Sn3W4S14 (P312), spin-unpolarized
functional: HSE06+D3
heat of formation: -0.7 eV atom⁻¹

Sc6O5N (P-3m1)
functional: PBEsol
heat of formation: -2.9 eV atom⁻¹

Hf2Ta2O9 (C2/c)
functional: r2SCAN
heat of formation: -3.4 eV atom⁻¹

Pd3As2Se (P6_3/mmc)
functional: r2SCAN
heat of formation: -0.3 eV atom⁻¹

rock-salt PbPo
functional: r2SCAN+rVV10
heat of formation: -0.3 eV atom⁻¹

Ba2Ta5Nb10O32 (R3)
functional: r2SCAN
heat of formation: -3.0 eV atom⁻¹

KGeTaO5 (C2/c)
functional: r2SCAN
heat of formation: -2.5 eV atom⁻¹

Pt2MoO4 (P2/c)
functional: r2SCAN
heat of formation: -1.3 eV atom⁻¹

Cs4OAt2 (Pbam)
functional: r2SCAN+rVV10
heat of formation: -1.4 eV atom⁻¹

Hf3BeB4C (P-6m2)
functional: r2SCAN
heat of formation: -0.9 eV atom⁻¹

ordered Ba0.5Ca0.5NbO3 (Pmn2_1)
functional: r2SCAN
heat of formation: -3.0 eV atom⁻¹

AcPb3 (Pm-3m)
functional: r2SCAN
heat of formation: -0.5 eV atom⁻¹

ordered W0.5Mo0.5Se2 (P-6m2)
functional: HSE06+D3
heat of formation: -0.7 eV atom⁻¹

Sc2MoO6 (P2/c)
functional: r2SCAN+U
heat of formation: -3.1 eV atom⁻¹

CaPb4Se5 (P4/nmm)
functional: r2SCAN+rVV10
heat of formation: -1.0 eV atom⁻¹

La2GeTe7 (Cmm2)
functional: vdW-DF-cx
heat of formation: -0.9 eV atom⁻¹

La2Pt2O7 (Fd-3m)
functional: r2SCANh
heat of formation: -2.1 eV atom⁻¹

SnBi8Se (Imm2)
functional: r2SCAN+rVV10
heat of formation: 0.0 eV atom⁻¹

Zr3Ru2CuIn3 (P-62m)
functional: r2SCAN
heat of formation: -0.5 eV atom⁻¹

Mg3Se2S (P6_3/mmc)
functional: r2SCAN+rVV10
heat of formation: -1.5 eV atom⁻¹

Ba9La2Ti12O36 (Cm)
functional: r2SCAN
heat of formation: -3.4 eV atom⁻¹

Mg2VO3 (Fddd)
functional: r2SCAN+U
heat of formation: -2.7 eV atom⁻¹

Rh4BeSi2 (Pnma)
functional: r2SCAN
heat of formation: -0.8 eV atom⁻¹

Ti2PN (P6_3/mmc)
functional: r2SCAN
heat of formation: -1.6 eV atom⁻¹

Y2IrAlH12 (I-42d)
functional: r2SCAN
heat of formation: -0.4 eV atom⁻¹

Cs(OF2)(PF6) (P-1)
functional: r2SCAN+rVV10
heat of formation: -2.2 eV atom⁻¹

CaBi2O6 (P-31m)
functional: r2SCAN
heat of formation: -1.5 eV atom⁻¹

Pb3Sb4O9 (R3)
functional: HSE06
heat of formation: -1.1 eV atom⁻¹

NaI (P6_3/mmc)
functional: r2SCAN
heat of formation: -1.5 eV atom⁻¹
experiment: NaI (Fm-3m): formation enthalpy = -288 kJ/mol (298 K)

Cs6O (Fd-3m)
functional: r2SCAN
heat of formation: -0.5 eV atom⁻¹

MgTiF6 (R-3)
functional: r2SCAN
heat of formation: -3.8 eV atom⁻¹

Zn2SiO4 (Pbca)
functional: HSE06
heat of formation: -2.1 eV atom⁻¹
experiment: Zn2SiO4 (R-3): formation enthalpy = -1636.7 kJ/mol (298 K)